First-principles data

Compound & Functional & Formation enthalpy [eV/atom] \\
\hline
type-I clathrate Au$_3$Ba$_4$Ge$_{20}$ & vdW-DF-cx & -0.37 \\